Q: What does DFT-r2SCAN give for an In atom (with a share of the trapped electrons; neighbours O at 2.14, 2.20, 2.20, 2.28 and 2.30 Å; nearest metal In at 3.14 Å; 2.22 Å from the defect) at an O vacancy (charge 0; the missing O was bonded to 4 In; nearest metals In at 2.0 Å, In at 2.2 Å, In at 2.5 Å, In at 2.5 Å and In at 3.4 Å) in a-In₂O₃ (remark: a learned potential made the glass; it may ionize in a larger cell)?
A: The defect-induced increase in the s-electron population of the atom's sphere is 0.07.